Simulation summary

DFT (LDA) run on monoclinic W4S3Se5 [Pm], +3.6% shear strain between [010] and [001] (remark: doubtful) finished: electron effective mass = 0.46 m_e